We ran transition-state theory on rev-vdW-DF2//r2SCAN+rVV10 on the reaction RuO4 → RuO3* + O* at a full inhibitor layer of 1-octanethiol (bound by OctSH → C8H17S* + ½ H2; 5.7 per nm²) on clean Ru(0001) (cell footprint 1.57 nm², gas pressure set to 10 Pa) (remark: not checked against measurements; from a constrained structure, not a true saddle; other bonds change too; the adsorbed precursor is ionized, so this holds only at about one per cell; the inhibitors move aside, over an unknown barrier; the rate leaves out the wait in a deeper state, so may be far too fast; the top may be a constrained point on the way into the layer; with estimated vibrations) and found that its log10 of the net rate per site in s⁻¹, ignoring competing reactions (150 °C) is -4.9, its log10 of the net rate per site in s⁻¹, ignoring competing reactions (250 °C) is -3.8 and its log10 of the net rate per site in s⁻¹, ignoring competing reactions (350 °C) is -3.1.
When the reaction [C8H17S]* + Mo(CO)6 → [C8H17S]Mo(CO)5* + CO at a full inhibitor layer of 1-octanethiol (bound by OctSH → C8H17S* + ½ H2; 5.6 per nm²), less one molecule per cell, on bare (100) face of TiN (cell footprint 1.78 nm², gas pressure set to 10 Pa) is calculated with transition-state theory on optB88-vdW//r2SCAN+rVV10 (remark: not checked against measurements; from a constrained structure, not a true saddle; its electronic state is in doubt; the reference layer relaxed to a lower form; with estimated vibrations), the Arrhenius activation energy of the reaction from the adsorbed state (250 °C) is 3.29 eV and the log10 of the rate constant of the reaction from the adsorbed state in s⁻¹ (250 °C) is -21.1.
We ran r2SCAN+rVV10 on (2,4-dimethylpentadienyl)(ethylcyclopentadienyl)ruthenium adsorbed on amorphous MoO3, OH coverage 4.1 nm⁻² (native MoOx model) (simulation cell cross-section 1.46 nm²) (remark: an electron probably moves on adsorption; its electronic state is in doubt; one patch of a glass that a learned potential made; the adsorbed molecule is an ion) and found that its change in the cell's dipole moment on adsorption (positive if its positive end points outward) is 1.48 e Å, its zero-point correction to the adsorption energy is 0.05 eV and its harmonic entropy of adsorption (250 °C, 1 bar) is -184 J/(mol K).
We ran transition-state theory on r2SCAN+rVV10 on the reaction C6H15OSi* + H2O → C6H16OSi + OH* at a full inhibitor layer of butyl(dimethylamino)dimethylsilane (bound by SiMe2(nBu)(NMe2) + H* → SiC6H15* + C2H7N; 2.5 per nm²) on OH-terminated amorphous HfO2 (6.7 OH nm⁻²) (cell footprint 1.19 nm², gas pressure set to 10 Pa) (remark: this method missed its lab check on layers' densities and losses; one patch of a glass that a learned potential made; other bonds change too) and found that its Arrhenius activation energy of desorption of the gaseous product (250 °C) is 1.11 eV, its log10 of the prefactor of desorption of the gaseous product in s⁻¹ (250 °C) is 19.6 and its log10 of the rate constant of desorption of the gaseous product in s⁻¹ (250 °C) is 9.0.
When the reaction O-H* + HfCl4 → O-HfCl3* + HCl at a full inhibitor layer of butylphosphonic acid (bound by BuPO3H2 → PC4H10O3* + H*; 2.8 per nm²), less one molecule per cell, on OH-terminated wz-CoO(0001), 5.7 bridge-bonded OH per nm², a model for cobalt's native oxide (cell footprint 1.40 nm², gas pressure set to 10 Pa) is calculated with transition-state theory on r2SCAN+rVV10 (remark: not checked against measurements; a surface atom is drawn up, over an unknown barrier; from a constrained structure, not a true saddle; the separated products may be too high; with estimated vibrations), the log10 of the net rate per site in s⁻¹, ignoring competing reactions (150 °C) is -8.2, the log10 of the net rate per site in s⁻¹, ignoring competing reactions (250 °C) is -4.1 and the log10 of the net rate per site in s⁻¹, ignoring competing reactions (350 °C) is -1.3.
We ran transition-state theory on rev-vdW-DF2//r2SCAN+rVV10 on bis(hexafluoroacetylacetonato)copper adsorbed on a full inhibitor layer of aniline (bound by aniline → C6H6N* + ½ H2; 5.4 per nm²), less one molecule per cell, on clean Cu(111) (simulation cell cross-section 1.48 nm²) (remark: not checked against measurements; crowded by its periodic images; with estimated vibrations) and found that its Arrhenius activation energy of molecular desorption (250 °C) is 0.82 eV, its log10 of the rate constant of molecular desorption in s⁻¹ (150 °C) is 9.0, its log10 of the rate constant of molecular desorption in s⁻¹ (250 °C) is 10.9 and its log10 of the rate constant of molecular desorption in s⁻¹ (350 °C) is 12.1.
We ran transition-state theory on optB88-vdW//r2SCAN+rVV10 on the reaction [C6H5N]H* + Ru(EtCp)2 → [C6H5N]Ru(EtCp)* + EtCpH (Ru(EtCp)2 = bis(ethylcyclopentadienyl)ruthenium) at a full inhibitor layer of aniline (bound by aniline → C6H6N* + ½ H2; 3.5 per nm²) on W(110) + (2×1)-O(3-fold hollow) at θ = 1/2 (cell footprint 1.70 nm², gas pressure set to 10 Pa) (remark: not checked against measurements; from a constrained structure, not a true saddle; the final products' energy is unknown; with estimated vibrations) and found that its log10 of the net rate per site in s⁻¹, ignoring competing reactions (150 °C) is -58.0, its log10 of the net rate per site in s⁻¹, ignoring competing reactions (250 °C) is -47.1 and its log10 of the net rate per site in s⁻¹, ignoring competing reactions (350 °C) is -39.7.
When the reaction O-H* + HfCl4 → O-HfCl3* + HCl at a full inhibitor layer of benzoic acid (bound by PhCOOH + OH* → C7H5O2* + H2O; 3.4 per nm²), less one molecule per cell, on OH-terminated amorphous SiO2 (4.1 OH nm⁻²) (simulation cell cross-section 1.45 nm²) is calculated with r2SCAN+rVV10 (remark: one patch of a glass that a learned potential made; the slab has a lower form), the reacting H-Cl distance at the transition state is 1.33 Å, the reacting Hf-O distance at the transition state is 2.03 Å, the reacting O-H distance at the transition state is 1.63 Å and the reacting Hf-Cl distance at the transition state is 2.83 Å.
We ran transition-state theory on optB88-vdW//r2SCAN+rVV10 on the reaction CoCp(CO)2 → Co(CO)2* + C5H5* (CoCp(CO)2 = dicarbonyl(cyclopentadienyl)cobalt) at a full inhibitor layer of acetylacetone (enol) (bound by Hacac → C5H7O2* + ½ H2; 2.7 per nm²) on clean Co(0001) (cell footprint 1.47 nm², gas pressure set to 10 Pa) (remark: not checked against measurements; a higher saddle may lie on the way; an unconfirmed saddle; the inhibitors move aside, over an unknown barrier; with estimated vibrations) and found that its log10 of the rate constant of the reaction from the adsorbed state in s⁻¹ (250 °C) is -11.6.
When the reaction Hf(NMe2)4 → Hf(NMe2)3* + NMe2* (Hf(NMe2)4 = tetrakis(dimethylamido)hafnium) at a full inhibitor layer of pyridine (bound by pyridine → C5H4N* + ½ H2; 4.2 per nm²), less one molecule per cell, on clean Pt(111) (cell footprint 1.67 nm², gas pressure set to 10 Pa) is calculated with transition-state theory on optB88-vdW//r2SCAN+rVV10 (remark: not checked against measurements; from a constrained structure, not a true saddle; with estimated vibrations), the log10 of the rate constant of the reaction from the adsorbed state in s⁻¹ (250 °C) is -16.8.
We ran r2SCAN+rVV10 on MoCl5 adsorbed on a full inhibitor layer of acetylacetone (enol) (bound by Hacac + OH* → C5H7O2* + H2O; 2.8 per nm²) on Cu2O(100) with bridging OH at an areal density of 5.6/nm², standing in for copper's native oxide (simulation cell cross-section 1.43 nm²) (remark: not checked against measurements; the adsorbed precursor is ionized, so this holds only at about one per cell) and found that its molecular adsorption energy (negative if bound) is -1.83 eV.
When the reaction [C6H6N]* + WOCl4 → Cl* + [C6H6N]WOCl3 at a full inhibitor layer of aniline (bound by aniline + OH* → C6H6N* + H2O; 4.5 per nm²) on OH-terminated amorphous Al2O3 (7.2 OH nm⁻²) (simulation cell cross-section 1.11 nm²) is calculated with optB88-vdW//r2SCAN+rVV10 (remark: not checked against measurements; from a constrained structure, not a true saddle; one patch of a glass that a learned potential made; the constraint may raise the top; the slab has a lower form), the transition-state energy (relative to the separated reactants) is 1.75 eV and the activation barrier (from the adsorbed state) is 2.43 eV.
We ran transition-state theory on optB88-vdW//r2SCAN+rVV10 on the reaction O-[C6H11]* + HfCl4 → O-HfCl3* + [C6H11]Cl at a full inhibitor layer of 3-hexyne (bound by hexyne + H* → C6H11*; 2.7 per nm²) on amorphous WO3 with 4.1 OH per nm² (a model of tungsten's native oxide) (1.46 nm² cell, gas at 10 Pa) (remark: not checked against measurements; from a constrained structure, not a true saddle; one patch of a glass that a learned potential made; the separated products may be too high; with estimated vibrations) and found that its log10 of the net rate per site in s⁻¹, ignoring competing reactions (150 °C) is -14.6, its log10 of the net rate per site in s⁻¹, ignoring competing reactions (250 °C) is -12.0 and its log10 of the net rate per site in s⁻¹, ignoring competing reactions (350 °C) is -10.2.
We ran ωB97M-V//r2SCAN+rVV10 on the reaction Ru(cymene)(chd·H)* + H2 → RuH(cymene)(chd·H)* + H* (with that H on an atom that held the fragment) on hydroxylated monoclinic ZrO2(-111), with 4.5 bridging OH per nm², carrying the product of O-H* + Ru(cymene)(chd) → O-Ru(cymene)(chd·H)* (simulation cell cross-section 1.33 nm²) (remark: not checked against measurements) and found that its reaction energy (from the separated reactants to the adsorbed products) is -0.11 eV.
We ran r2SCAN+rVV10 on HfCl4 adsorbed on a full inhibitor layer of ethanol (bound by EtOH → C2H5O* + ½ H2; 7.8 per nm²) on bare TaN(100), cubic phase, distorted (simulation cell cross-section 1.54 nm²) (remark: its electronic state is in doubt; the ideal slab's distortion is peculiar to this cell) and found that its shortest distance from the molecule's Hf to an inhibitor's H is 3.19 Å, its height of the precursor's Hf above the undisturbed layer's top heavy atom is 3.6 Å and its net Bader charge of the adsorbed molecule is -0.01 e.
We ran r2SCAN+rVV10 on the reaction RuH(chd)(CO)2* + H2 → RuH2(CO)2(chd·H)* on Si(100)-(2×1), with one H on each dimer atom, carrying the product of Ru(chd)(CO)3 → Ru(chd)(CO)2* + CO (simulation cell cross-section 1.18 nm²) (remark: not checked against measurements; other bonds change too) and found that its reaction energy (from the separated reactants to the adsorbed products) is 0.40 eV.
We ran transition-state theory on HSE06-D3(BJ)//r2SCAN+rVV10 on the reaction O-H* + Hf(NMe2)4 → O-Hf(NMe2)3* + HNMe2 (Hf(NMe2)4 = tetrakis(dimethylamido)hafnium) on hydroxylated h-La2O3(0001) with 10.0 OH nm⁻² (cell footprint 1.20 nm², gas pressure set to 10 Pa) (remark: r2SCAN+rVV10 missed its lab check on sticking probabilities; a lower path may exist; includes a rearrangement of the surface; other bonds change too; the slab has a lower form; the surface has many forms, and lower ones may exist) and found that its Arrhenius activation energy of the reaction from the adsorbed state (250 °C) is 0.22 eV and its log10 of the rate constant of the reaction from the adsorbed state in s⁻¹ (250 °C) is 10.8.
We ran transition-state theory on rev-vdW-DF2//r2SCAN+rVV10 on the reaction Ru(EtCp)2 → C14H17Ru* + H* (by C-H scission; Ru(EtCp)2 = bis(ethylcyclopentadienyl)ruthenium) at a full inhibitor layer of bis(dimethylamino)dimethylsilane (bound by SiMe2(NMe2)2 + H* → SiC4H12N* + C2H7N; 1.9 per nm²), less one molecule per cell, on disordered RuO2 layer on Ru(0001), with 3.8 OH per nm² (a model of ruthenium's native oxide) (cell footprint 1.57 nm², gas pressure set to 10 Pa) (remark: not checked against measurements; an unconfirmed saddle; its electronic state is in doubt; one patch of a glass that a learned potential made; the product can fall back, so it assumes a further step that takes 1 s; with estimated vibrations) and found that its log10 of the net rate per site in s⁻¹, ignoring competing reactions (150 °C) is -19.1, its log10 of the net rate per site in s⁻¹, ignoring competing reactions (250 °C) is -18.2 and its log10 of the net rate per site in s⁻¹, ignoring competing reactions (350 °C) is -17.6.
When the reaction MoF6 → MoF5* + F* at a full inhibitor layer of 3-hexyne (bound by hexyne → C6H9* + ½ H2; 3.3 per nm²) on bare Mo(110) (1.54 nm² cell) is calculated with rev-vdW-DF2//r2SCAN+rVV10 (remark: not checked against measurements; the top may be a constrained point on the way into the layer), the shift of the transition-state energy by the inhibitor (inhibited less uninhibited surface, each at its best site) is 2.30 eV.
We ran rev-vdW-DF2//r2SCAN+rVV10 on the reaction Ge-H* + MoF6 → Ge-F* + MoHF5 on (2×1)-reconstructed Si0.5Ge0.5(100) with each dimer atom capped by one H (simulation cell cross-section 1.22 nm²) (remark: r2SCAN+rVV10 missed its lab check on barriers; a higher saddle may lie on the way; an electron probably moves on adsorption; one random arrangement of the alloy; the path was followed in a higher electronic state) and found that its activation barrier (from the adsorbed state) is 1.00 eV.
We ran transition-state theory on optB88-vdW//r2SCAN+rVV10 (no better than guessing on published processes) on the initial uptake of tricarbonyl(2,3-dimethylbutadiene)ruthenium with no inhibitor on bare WC(0001), ending in W versus methylated amorphous SiO2 (a model of SiOCH), with 2.8 Si-CH3 and 1.4 OH per nm² (precursor pressure of 10 Pa) (remark: r2SCAN+rVV10 missed its lab check on sticking probabilities; first steps on ideal surfaces, not a film's selectivity; one patch of a glass that a learned potential made; the limits are for a further step that takes 1 s or no time; the slab may have a lower form; this approach missed its lab check on selectivity; uptake on SiOCH may be too low; uptake on WC(0001) may be too high) and found that its lower limit of log10 of the uptake rate on WC(0001) over that on SiOCH (250 °C) is 9.7, its lower limit of log10 of the uptake rate on WC(0001) over that on SiOCH (350 °C) is 9.2, its upper limit of log10 of the uptake rate on WC(0001) over that on SiOCH (250 °C) is 11.5 and its upper limit of log10 of the uptake rate on WC(0001) over that on SiOCH (350 °C) is 11.7.
When the reaction Mo(PhEt)(PhEt·H)* + H2 → Mo(PhEt·H)(H2)* + PhEt (with the co-reactant's H-H bond parted) on β-Si3N4(0001) with 6.0 OH and 6.0 NH per nm², carrying the product of O-H* + Mo(PhEt)2 → O-Mo(PhEt)(PhEt·H)* (cell footprint 1.50 nm², gas pressure set to 10 Pa) is calculated with transition-state theory on HSE06-D3(BJ)//r2SCAN+rVV10 (remark: not checked against measurements; a lower path may exist; from a constrained structure, not a true saddle; the products lie above the transition state; the reference surface relaxed to a lower form; the slab has a lower form; the surface rearranged as it relaxed; with estimated vibrations), the log10 of the rate constant of the reaction from the adsorbed state in s⁻¹ (250 °C) is 1.5.
When (1-ethyl-1,4-cyclohexadiene)(ethylbenzene)ruthenium adsorbed on OH-terminated amorphous InGaZnO4 (6.9 OH nm⁻²) (cell footprint 1.16 nm², gas pressure set to 10 Pa) is calculated with transition-state theory on HSE06-D3(BJ)//r2SCAN+rVV10 (remark: not checked against measurements; crowded by its periodic images; one patch of a glass that a learned potential made; the slab has a lower form), the log10 of the equilibrium fractional coverage by the intact molecule, ignoring reactions (250 °C) is -2.5.